DFT results

* first intermediate formed when aqueous H3PO4 cleaves the Si-N bond of the silicon nitride model cluster Si(NH2)3-NHSiF3, 3 further explicit waters, etchant at 1 mol/L, associative path; at this point: adduct: B3LYP-D4/C-PCM length of the Si–N bond to the leaving group 1.754 Å, Si–O distance to the incoming group 2.053 Å, ∠(new ligand–central atom–leaving group) 84 degrees
* amorphous HfO2 bearing 6.7 OH groups per square nanometer, surface O atom (bonded to H and Hf, and to Hf of the adsorbate; donating an H bond to O; level with the adsorbate-free surface's top heavy atom) beside intact adsorbed HfCp(NMe2)3, adsorbate coverage of 0.84 per nm²: r²SCAN+rVV10 (remark: one small patch, and a learned potential made the glass; at best metastable, as a reacted form is lower; a bond of the surface opens) internuclear distance of the oxygen-hydrogen bond 1.00 Å, internuclear distance of the oxygen-hafnium bond 2.08 Å, O–Hf bond length to the adsorbate 2.14 Å, H···O hydrogen-bond length (as donor) 1.59 Å
* the gas-phase dissociative electron attachment e⁻ + VO(NH2)2 → VO(NH2)⁻ + NH2: ωB97M-V//ωB97X-D3(BJ) (remark: not checked against measurements) thermodynamic threshold (T = 0 K) 2.77 eV
* gas-phase reaction TaF5 → TaF4 + F: optB88-vdW//PBE0-D3(BJ) reaction enthalpy at 298 K 598.2 kJ/mol